Calculated properties

GaAlP2 in Pmc21, -1.2% uniaxial strain along [001] by DFT (PBEsol) → hole mass (harmonic mean over directions) 0.375 m_e, energy relative to the unstrained cell 1.511 meV/atom, uniaxial stress, positive in tension -1.986 GPa
GaP in R-3m, rhombohedral, at 12 GPa by DFT-LDA → lowest optical phonon at the zone centre (negative if imaginary) 50.02 cm⁻¹, mean electronic relative permittivity 11.96, long-wavelength refractive index (mean over directions) 3.459 [expt.: GaP (F-43m) at ambient pressure: electronic permittivity = 9.08, refractive index = 3.3 (at 650 nm)]
ordered CuIn0.5Ga0.5O2 in Pmma, orthorhombic, +4.5% uniaxial strain along [001] by DFT (PBE) (remark: doubtful: the gap is so narrow that the bands may be inverted) → hole mass (harmonic mean over directions) 1.504 m_e
NiAs-type AlP in P63/mmc, -0.5% biaxial strain in the (0001) plane by DFT (PBEsol) → lowest optical phonon at the zone centre (negative if imaginary) 193.0 cm⁻¹
PbGe2Te3 in P-3m1, trigonal by DFT (PBE) → bulk modulus 45 GPa
KSc2CuO4 in C2/m, monoclinic, at 4 GPa by DFT (PBEsol) (remark: doubtful) → lattice constant c 5.426 Å, longest distance from Sc to its first shell of neighbours 2.164 Å
La5ScO9 in R3, rhombohedral by rSCAN → theoretical smallest direct gap 4.344 eV
CuPt-ordered GaAlAs2 in R3m by PBE0@PBE → theoretical band gap 2.22 eV